Computed values

PBEsol ΔSCF on r2SCAN geometries gives a Mo atom (bonded to 1 F at 2.14 Å and 9 Mo at 2.64 to 3.15 Å; bonded to the added F; in the electrode's outer plane) at interstitial F (1.7 Å into the amorphous SiO2 from the electrode's outer plane) in a stack of Mo(110)/a-SiO2/Mo(110) (+1.8 O/nm²) (remark: atoms' shifts narrowly missed their lab check; one small model of the interface; the stack has a lower, rebuilt form) a Mo 3d chemical shift relative to the same atom in the absence of the defect of 0.25 eV, an initial-state contribution to the Mo 3d core-level shift relative to the same atom without the defect of 0.28 eV and a core-hole screening contribution to the Mo 3d shift with respect to the same atom in the absence of the defect of -0.03 eV.